DFT results

α-cristobalite SiO2(101) with 4.9 single silanols per nm², reaction O-Si(OEt)3* + H2O → O-Si(OH)(OEt)2* + EtOH (co-reactant's ligand exchange; following O-H* + Si(OEt)4 → O-Si(OEt)3* + EtOH; the grafted Si is bonded to one O of the surface), 1.63 nm² cell; transition-state theory on rev-vdW-DF2//r²SCAN+rVV10 (remark: r2SCAN+rVV10 missed its lab check on barriers; a higher saddle may lie on the way); log10 of the rate coefficient in s⁻¹ for crossing the barrier out of the adsorbed state at 300 °C: 1.4; log10 of the rate coefficient in s⁻¹ for crossing the barrier out of the adsorbed state at 400 °C: 2.8